First-principles data

A surface Hf atom (bonded to 6 O, and to O of the adsorbate; 1.1 Å below the adsorbate-free surface's top heavy atom; one of 3 alike) beside the adsorbed product of the step Ti(OiPr)4 → Ti(OiPr)3* + OiPr* on bare monoclinic-phase HfO2 (-111) substrate (adsorption density 0.76 nm⁻²) was studied in HSE06 ΔSCF on r2SCAN+rVV10 geometries (remark: its lab check passed, but had no case like this; its calibration, in a metal, may not carry over; the product may have lower forms; less sure for a transition metal in a compound), where its Hf 4f7/2 core-level binding energy (CLBE, from the surface's pre-adsorption vacuum level, aligned to one measured peak) equals 21.53 eV.
Within RPBE//rev-vdW-DF2, the CH3C(CH2)(CH3)N* → CH3C(CH2)CH3* + N* elementary reaction on Si-terminated Mo3Si ((110) facet) with an N precoverage of 14.8 per nm² (periodic surface cell of 1.35 square nanometres) (remark: not checked against measurements; the surface itself rearranges; the layer rearranges into a lower form than its reference; the layer has a lower arrangement that the search missed; may include a further rebuilding of the surface) is found to have a surface reaction energy ΔE, each adsorbate in its own cell of 1.26 eV.
The point defect Rh_i in cubic gallium arsenide (total spin moment of 1 μB in the 0 charge state and 0 μB in the -1 charge state) was studied in hybrid DFT (HSE06), where its charge-state transition level (0/−1) referenced to the VBM equals 1.03 eV and its charge-state transition level (0/−1) under the CBM equals 0.33 eV.
An O atom (bonded to 2 In, 1 Ga and 1 Zn at 1.90 to 2.28 Å) (the higher in coupling of 2 such) in amorphous oxide with a metal composition of In:Ga:Zn = 3:2:1 (defect-free, melt-quenched sample 5) was studied in r2SCAN with semicore states (remark: such values missed their lab check; a learned potential made the glass), where its C_Q(¹⁷O) equals -2.75 MHz.
Within DFT-PBEsol, Mg dopant at the fcc-Cu Σ7(111) twist GB (solute concentration at the boundary of 1 atom/1.16 nm²) (remark: the same calculation in r2SCAN missed its lab check) is found to have an impurity segregation energy from substitutional solution in bulk copper, energetically most favourable site (negative if bound) of -0.22 eV.
Cl diffusion along the Σ5 (310)[001] symmetric tilt grain boundary in bcc W was studied in RPBE (remark: the same calculation in r2SCAN missed its lab check), where its E_seg relative to the most stable bulk W site (negative = bound) equals -1.87 eV.
A C atom (bonded to H and 2 C, and to Ta of the surface; C-C 1.45 to 1.46 Å, C-surface Ta 2.36 Å; one of 2 alike) of intact adsorbed CoCp2 on distorted form of the adsorbate-free c-TaN(100) surface (adsorption density 0.65 nm⁻²) was studied in PBEsol ΔSCF on r2SCAN+rVV10 geometries (remark: not checked against measurements; the thin slab distorts; the surface is metastable, as it has a lower form; partly dissociated, with a bond stretched by over 18%; the slab is probably too thin, so it may be 0.4 eV off), where its C 1s BE shift from C with 4 bonded H neighbors in CH4 vapor (WF of the adsorbate-free surface added) equals -3.22 eV.
Within hybrid DFT (HSE06), the Ge_Zr-Ga_Zr associate in monoclinic zirconia (charge 0, spin 1/2, about C1 symmetry, nucleus: Zr with 7 O at 2.09 to 2.25 Å, 3.36 Å from the atom with the most spin) (remark: a lower, rearranged state exists) is found to have a quadrupolar coupling constant of ⁹¹Zr of -24.1 MHz, an EFG asymmetry (Vxx − Vyy)/Vzz of 0.63, a Voronoi atomic spin population ρ of -0.005 electrons, an atomic s spin population ρs (PAW sphere) of -0.001 electrons and an integrated d spin density inside the atomic PAW sphere of -0.003 electrons.